First-principles data

compound & symmetry & system & theory & remark & result \\
\hline
polar o-ZrO2 with 3.12% of the cations replaced by Be and 1.56% of the O sites left vacant as compensation & - & (001) thin film, +2% epitaxial strain, one Zr31BeO63 SQS supercell, lowest unconstrained path found for ferroelectric switching of 32 f.u. & LDA & not checked against measurements; the path passes a structure below both polar states; the saddle is unconfirmed & switching barrier 9.8 meV per formula unit \\
c-In2O3 & - & Se_O center, charge state q = 0 & r²SCAN + T-matrix & not checked against measurements & lowest resonant phonon-scattering frequency (sharp or broad, from the scattering phase shifts) 2.1 THz \\
Ag & No. 225 & W diffusing by the vacancy mechanism, substitutional on the Ag site, paired with V_Ag & RPBE on r²SCAN geometries & - & magnetic moment of W (at the transition state) 2.84 μB \\
Al(N(CH3)2)2Cp adsorbed on Al/Cu-terminated θ-CuAl2(101) & - & - & rev-vdW-DF2 & this method missed its lab check on binding energies; the surface itself rearranges & harmonic free energy of adsorption at 10 Pa (200 °C) -0.68 eV; harmonic free energy of adsorption at 10 Pa (300 °C) -0.35 eV; harmonic free energy of adsorption at 10 Pa (400 °C) -0.01 eV \\
ZrC & Fm-3m & Ir on C's site, rich limits set by the pure elements or spontaneous vacancies, ignoring other compounds & r²SCAN & not checked against measurements & solution energy (Zr-rich, Ir from bulk Ir) 3.74 eV; solution energy (C-rich, Ir from bulk Ir) 4.88 eV \\
gas-phase ligand exchange WOF4 + Al(N(CH3)2)3 → WO(N(CH3)2)F3 + Al(N(CH3)2)2F & - & - & r²SCAN-D4//ωB97X-D3(BJ) & not checked against measurements & reaction enthalpy at 298 K -76.2 kJ/mol \\
ZrS2 & P-3m1 & 1T polytype, in shear on (0001) along [1-100], other stresses relaxed & optB88-vdW & not checked against measurements; the indices depend on the axes' setting, which may be turned 180° about c from the usual one & engineering shear strain at the peak stress 8.8 % \\
amorphous oxide with a metal composition of In:Ga:Zn = 2:3:1 & - & O atom (bonded to 1 In and 2 Ga; 3.64 Å from the defect) at an O vacancy (charge 0; the missing O was bonded to 1 In and 2 Ga; nearest metals Ga at 1.6 Å, Ga at 1.6 Å, In at 2.3 Å, Ga at 3.5 Å and Ga at 3.8 Å) & r²SCAN & such values missed their lab check; a learned potential made the glass & quadrupole coupling C_Q of ¹⁷O 3.25 MHz; field-gradient asymmetry η 0.55 \\
α-cristobalite SiO2(101) with 4.9 single silanols per nm² & - & band of the O-H stretch of hydrogen-bonded OH bonded to Si (one mode per cell) at the reacting site before the step O-HfCl3* + H2S → O-HfCl2(SH)* + HCl (earlier: HfCl4 binds at O-H and loses Cl as HCl), 1.6 nm² cell & PBEsol & such values missed their lab check in r2SCAN+rVV10 & harmonic wavenumber 3441 cm-1 \\
(Na, In)-codoped w-ZnO with Na on 25% and In on 25% of cation sites & - & fully relaxed, single Zn24Na12In12O48 SQS, single domain & HSE06 & not checked against measurements & piezoelectric constant e31 -0.38 C/m²; piezoelectric constant e15 -0.40 C/m²; piezoelectric constant e31,f of a clamped film -1.64 C/m² \\
SiCl4 adsorbed on the Si-terminated CoSi2(111) surface pre-covered by 5.4 Co nm⁻² & - & surface cell area 1.12 nm² & r²SCAN+rVV10//rev-vdW-DF2 & the same calculation in rev-vdW-DF2 missed its lab check on clean surfaces; may include the slab's own magnetism; it binds differently on the clean surface & change in adsorption energy from the clean surface (positive if weaker) -0.55 eV \\
an O vacancy with added S near the interface of amorphous Al2O3 on amorphous SiO2 & - & 0.6 Å into the amorphous Al2O3 from interface 1 & HSE06 & one site in one model; includes a wider rearrangement of the stack; its depth differs with its charge; this method missed its lab check & transition level above valence band of amorphous Al2O3 (+2/0) 1.39 eV \\